DFT results

Q: What does r2SCAN give for ZrNb3Zn8 (space group P3m1)?
A: The mean Bader basin volume (Zr) is 15.2 Å³, the mean Bader basin volume (Nb) is 17.3 Å³ and the mean Bader basin volume (Zn) is 14.4 Å³.

Task: estimate the r2SCAN result for SnAlSr₂S₅ (space group Cmc2₁, no. 36).
Answer: mean Bader basin volume (Sr) 18.7 Å³, mean Bader basin volume (Al) 5.2 Å³, mean Bader basin volume (Sn) 18.7 Å³ and mean Bader basin volume (S) 30.6 Å³

Q: What does r2SCAN give for PbPtRb (space group C2/m, no. 12)?
A: The mean Bader basin volume (Rb) is 29.6 Å³, the mean Bader basin volume (Pt) is 29.8 Å³ and the mean Bader basin volume (Pb) is 37.4 Å³.

Q: What does r2SCAN give for Ca₂BaF₆ (space group C2/m, no. 12)?
A: The mean Bader basin volume (Ba) is 25.4 Å³, the mean Bader basin volume (Ca) is 12.2 Å³ and the mean Bader basin volume (F) is 18.2 Å³.